DFT results

According to r²SCAN, a Nd₂Al₃Si(202̄1) slab (P6/mmm) has a work function of 3.92 eV.
According to r2SCAN+rVV10, Cd₂MnTe₃ (I4̄m2) has a largest atomic moment of 4.35 μB, a magnetisation of 0.00 T and a lead of parallel spins over the best other order of -53 meV per magnetic atom.
At the r2SCAN+U level, V₁₂O₂₉ (C2/m) (remark: the magnetic order is undecided) shows a net moment of 0.05 μB per atom.
According to r²SCAN, Ba₃Sr₄O₇ (Immm) has an energy of formation of -2.85 eV per atom.
According to GGA-PBEsol, SrCu₂O₂ (I4₁/amd) has a net moment of 0.00 μB per atom.
According to r²SCAN, a Mn₂Fe₃Al(151) slab (Cmmm) has a surface energy of 2.31 J/m².
According to r²SCAN, K₂HgSnTe₄ (I4̄2m) has a bulk modulus of 18 GPa.
According to r²SCAN, the (010) surface plane of coesite (SiO₂) has a surface energy of 1.52 J/m². As measured, SiO2 (phase not stated) has a mean surface energy of 0.2577 J/m² (powder, filler surface in air, sum of dispersion and polar components, gravimetric wetting measurement).
According to r²SCAN, the (201) surface of CaPt4Si2 (P42/mnm) has a surface energy of 1.37 J/m².
According to r²SCAN, an orthorhombic SiS₂(110) slab has a surface energy of 0.03 J/m².
According to r²SCAN, MnZnGe (P4/nmm) has a shear modulus of 43 GPa and a Young's modulus of 106 GPa.
According to r²SCAN, the (01-15) surface of YFe2Al (R-3m) has a work function of 3.36 eV.
At the r2SCAN+rVV10 level, SrCd₂As₂ (P3̄m1) shows a density of 6.04 g/cm³, an energy above competing phases of -92 meV/atom and a cohesive energy of 2.93 eV/atom.
According to GGA-PBEsol, the (010) surface of TiSnSb (Fddd) has a work function of 4.05 eV.
According to r²SCAN, a ZrTa₂C₃(010) slab (Immm) has a work function of 3.32 eV.
According to r²SCAN, Mg₃MnTe₄ (I4̄2m) has a bulk modulus of 38 GPa.
According to r²SCAN, CaNi4O8 (R-3m) has a density of 4.34 g/cm³, an energy above competing phases of -22 meV/atom and a cohesive energy of 4.73 eV/atom.
At the r²SCAN level, YCu₃Ti₄O₁₂ (Im3̄) (remark: the magnetic order is undecided) shows a net moment of 0.10 μB per atom.
At the r2SCAN+U level, NdFeGe₂O₇ (P2₁/c) (remark: 4f moments left out) shows a largest atomic moment of 3.91 μB, a magnetisation of 0.00 T and a lead of parallel spins over the best other order of -5 meV per magnetic atom.
At the HSE level, Cu₂CdSiTe₂S₂ (C2) shows a theoretical band gap of 1.66 eV.
According to r2SCAN+rVV10, RaBiO2Br (Cmcm) has a bulk modulus of 41 GPa.
According to HSE06 with spin-orbit coupling, Zr₂AlSb₃ (P4̄m2) has a narrowing of HSE06's band gap by spin-orbit coupling of 0.00 eV and a band gap by HSE06 without spin-orbit coupling of 0.00 eV.
At the r²SCAN level, Mn2CoGa (Fm-3m) shows an energy of formation of -0.27 eV per atom.
At the r²SCAN level, Ti₆GeN (R3̄m) shows a volume of 15.2 Å³ per atom.